First-principles data

[harmonic transition-state theory on optB88-vdW//rev-vdW-DF2] MoO2I2* + Al* → MoO2I* + AlI* step on the (321) surface of Mo (remark: the same calculation in rev-vdW-DF2 missed its lab check on barriers): log10 k_fwd (s⁻¹ per site, unit coverages) at 200 °C = 8.2, log10 k_fwd (s⁻¹ per site, unit coverages) at 300 °C = 8.9, log10 k_fwd (s⁻¹ per site, unit coverages) at 400 °C = 9.4, log10 of the backward rate constant in site⁻¹ s⁻¹ at 300 °C and unit coverages = 10.3
[harmonic transition-state theory on r2SCAN+rVV10//rev-vdW-DF2] dissociation of BHN(C(CH3)(NCH3))(CH3)* into Me-amd* and BH* on Ru(0001), Me-amd: N,N'-dimethylacetamidinate (remark: the same calculation in rev-vdW-DF2 missed its lab check on barriers): 200 °C forward rate constant, log10(k/s⁻¹) = 2.3, 300 °C forward rate constant, log10(k/s⁻¹) = 4.4, 400 °C forward rate constant, log10(k/s⁻¹) = 6.0, log10 of the backward rate constant in site⁻¹ s⁻¹ at 300 °C and unit coverages = 7.9
[harmonic transition-state theory on rev-vdW-DF2] the reaction CHC* → CH* + C* on Si-terminated C54-TiSi2(111) (remark: this method missed its lab check on barriers; the surface itself rearranges): 200 °C forward rate constant, log10(k/s⁻¹) = 4.4, 300 °C forward rate constant, log10(k/s⁻¹) = 6.0, 400 °C forward rate constant, log10(k/s⁻¹) = 7.1, log10 of the backward rate constant in site⁻¹ s⁻¹ at 300 °C and unit coverages = 3.3
[harmonic transition-state theory on RPBE//rev-vdW-DF2] Ta(CH3CH(CH2)CH3)F4* → TaF4* + CH3CH(CH2)CH3* on the Al-terminated Al3Ta(110) surface (remark: the barrier may be too low, as DFT didn't follow the whole path): 200 °C forward rate constant, log10(k/s⁻¹) = 8.2, 300 °C forward rate constant, log10(k/s⁻¹) = 9.0, 400 °C forward rate constant, log10(k/s⁻¹) = 9.6, log10 of the backward rate constant in site⁻¹ s⁻¹ at 300 °C and unit coverages = 4.2
[harmonic transition-state theory on rev-vdW-DF2] elementary step SiH2OH* + * → SiHOH* + H* on tetragonal MoSi2(112) with Si termination (remark: this method missed its lab check on barriers; the barrier may be too low, as DFT didn't follow the whole path): 200 °C forward rate constant, log10(k/s⁻¹) = 6.1, 300 °C forward rate constant, log10(k/s⁻¹) = 7.4, 400 °C forward rate constant, log10(k/s⁻¹) = 8.2, log10 of the backward rate constant in site⁻¹ s⁻¹ at 300 °C and unit coverages = 4.7
[harmonic transition-state theory on optB88-vdW//rev-vdW-DF2] the reaction IrCp(CO)2* + O* → IrCp(CO)* + CO2* on Ir(211) (remark: the same calculation in rev-vdW-DF2 missed its lab check on barriers; a pose with a barely broken bond is lower; a lower path, on which other bonds change too, may exist; only an estimate, as no saddle converged): log10 k_fwd (s⁻¹ per site, unit coverages) at 200 °C = -7.3, log10 k_fwd (s⁻¹ per site, unit coverages) at 300 °C = -3.8, log10 k_fwd (s⁻¹ per site, unit coverages) at 400 °C = -1.4
[harmonic transition-state theory on rev-vdW-DF2] the reaction RhO2* → RhO* + O* on Rh(211) (remark: this method missed its lab check on barriers): 200 °C forward rate constant, log10(k/s⁻¹) = 9.9, 300 °C forward rate constant, log10(k/s⁻¹) = 10.5, 400 °C forward rate constant, log10(k/s⁻¹) = 10.8, log10 of the backward rate constant in site⁻¹ s⁻¹ at 300 °C and unit coverages = 8.0